Calculated properties

[PBEsol] NaLaSn2O6 (P4/mmm): volume = 13.2 Å³ per atom
[LDA] Ag3CuBr8 (R-3m), under 4 GPa: volume = 22.0 Å³ per atom
[PET-MAD-S 1.6 (machine-learned potential)] Hg3Zn2CdSe3Te3 (Cm): volume = 30.0 Å³ per atom
[PET-OMAD-S+D3(BJ) (machine-learned potential)] B7N3P3As (Imm2), +1.6% [001] uniaxial strain: volume = 9.1 Å³ per atom